Computed values

Calculations on a single Cl atom adsorbed on Os(0001) with RPBE (remark: not checked against measurements) yield an adsorption energy from the free atom (negative if bound) of -3.118 eV.

Calculations on isolated Co_ad on Au(111) (biaxial tension, ε = 3%) with PBEsol (remark: the same calculation in r2SCAN+rVV10 missed its lab check on metal adatoms) yield an adsorption energy from the free atom (negative if bound) of -3.448 eV.

Calculations on a single Si atom adsorbed on Zn(0001) with RPBE (remark: not checked against measurements) yield an adsorption energy from the free atom (negative if bound) of -2.793 eV.

Calculations on a single S atom adsorbed on Pt(100) with r2SCAN+rVV10 (remark: not checked against measurements) yield an adsorption energy from the free atom (negative if bound) of -5.980 eV.

Calculations on a single Pb adatom on clean tetragonal W2N(001) (β-Mo2N structure) with rev-vdW-DF2 (remark: the same calculation in r2SCAN+rVV10 missed its lab check on metal adatoms; the surface is metastable, as it has a lower form) yield an adsorption energy from the free atom (negative if bound) of -4.197 eV.

With PBEsol, we obtain for an isolated Sn adatom on fully H-terminated diamond(111), one H per top C atom (remark: the same calculation in r2SCAN+rVV10 missed its lab check on metal adatoms) an adsorption energy from the free atom (negative if bound) of -0.401 eV.

With PBEsol, we obtain for a single W adatom on S-covered Cu(100) (θ_S = 0.25 ML) (remark: the same calculation in r2SCAN+rVV10 missed its lab check on metal adatoms; the adatom is metastable, as it's lower once it enters or rearranges the surface; the added element's arrangement is assumed) an adsorption energy from the free atom (negative if bound) of -5.521 eV.

Calculations on a single V adatom on Mo(100) with RPBE (remark: the same calculation in r2SCAN+rVV10 missed its lab check on metal adatoms) yield an adsorption energy from the free atom (negative if bound) of -4.900 eV.

With rev-vdW-DF2, we obtain for an isolated Mg adatom on F-covered Si(111) (F bound 1:1 to the top-layer Si atoms) (remark: the same calculation in r2SCAN+rVV10 missed its lab check on metal adatoms; an idealized termination) an adsorption energy from the free atom (negative if bound) of -0.743 eV.

With PBEsol, we obtain for an adsorbed Ge monomer on ML 1T-ZrS2 (remark: not checked against measurements) an adsorption energy from the free atom (negative if bound) of -3.298 eV.

Calculations on isolated Ir_ad on Al(111) (biaxial tension, ε = 3%) with RPBE (remark: the same calculation in r2SCAN+rVV10 missed its lab check on metal adatoms; the adatom is metastable, as it's lower once it enters or rearranges the surface; it's partly embedded in the top layer) yield an adsorption energy from the free atom (negative if bound) of -6.832 eV.

Calculations on a single Ru adatom on bare monoclinic HfO2(-111) with PBEsol (remark: the same calculation in r2SCAN+rVV10 missed its lab check on metal adatoms; the adatom is metastable, as it's lower once it enters or rearranges the surface) yield an adsorption energy from the free atom (negative if bound) of -3.633 eV.

With rev-vdW-DF2, we obtain for a single Pt adatom on unpassivated W-terminated WC(0001) (remark: the same calculation in r2SCAN+rVV10 missed its lab check on metal adatoms) an adsorption energy from the free atom (negative if bound) of -6.604 eV.

With PBEsol, we obtain for a single Na adatom on one-layer WSe2 (remark: the same calculation in r2SCAN+rVV10 missed its lab check on metal adatoms) an adsorption energy from the free atom (negative if bound) of -0.692 eV.

Calculations on isolated Ni_ad on Ru(0001) (biaxial tension, ε = 1.5%) with RPBE (remark: the same calculation in r2SCAN+rVV10 missed its lab check on metal adatoms) yield an adsorption energy from the free atom (negative if bound) of -3.661 eV.

With r2SCAN+rVV10, we obtain for a single Ti adatom on bare C54-TiSi2(001) (remark: this method missed its lab check on metal adatoms; the adatom is metastable, as it's lower once it enters or rearranges the surface; the thin slab distorts; the surface is metastable, as it has a lower form) an adsorption energy from the free atom (negative if bound) of -4.468 eV.

With HSE06+D3(BJ)//r2SCAN+rVV10, we obtain for an isolated Sn adatom on clean β-Si3N4(0001) (remark: the same calculation in r2SCAN+rVV10 missed its lab check on metal adatoms; D3's coefficients switch near this geometry; the surface is metastable, as it has a lower form) an adsorption energy from the free atom (negative if bound) of -4.137 eV.

With PBEsol, we obtain for a N adatom on bare InAs(110) (remark: not checked against measurements; the adatom is metastable, as it's lower once it enters or rearranges the surface) an adsorption energy from the free atom (negative if bound) of -3.063 eV.

With r2SCAN+rVV10, we obtain for a single Ti atom adsorbed on W(100) (remark: this method missed its lab check on metal adatoms; the program warned about an electronic state; the slab's magnetism may be an artefact) an adsorption energy from the free atom (negative if bound) of -5.545 eV.

Calculations on a single F atom adsorbed on Re(0001) with PBEsol (remark: not checked against measurements) yield an adsorption energy from the free atom (negative if bound) of -4.647 eV.

Calculations on a single Mo adatom on Ta(110) with Ge in a quarter of its top layer with PBEsol (remark: the same calculation in r2SCAN+rVV10 missed its lab check on metal adatoms; the adatom is metastable, as it's lower once it enters or rearranges the surface; the clean slab's structure differs between functionals; the added element's arrangement is assumed) yield an adsorption energy from the free atom (negative if bound) of -5.965 eV.

With rev-vdW-DF2, we obtain for an isolated silver atom adsorbed on pristine monoclinic ZrO2(-111) (remark: the same calculation in r2SCAN+rVV10 missed its lab check on metal adatoms) an adsorption energy from the free atom (negative if bound) of -0.661 eV.

Calculations on a single Fe atom adsorbed on Nb(110) with PBEsol (remark: the same calculation in r2SCAN+rVV10 missed its lab check on metal adatoms; functionals disagree on its spin) yield an adsorption energy from the free atom (negative if bound) of -4.589 eV.

With r2SCAN+rVV10, we obtain for an isolated Cu adatom on strained Ag(111) (in-plane ε_xx = ε_yy = −1.5%) (remark: this method missed its lab check on metal adatoms) an adsorption energy from the free atom (negative if bound) of -2.679 eV.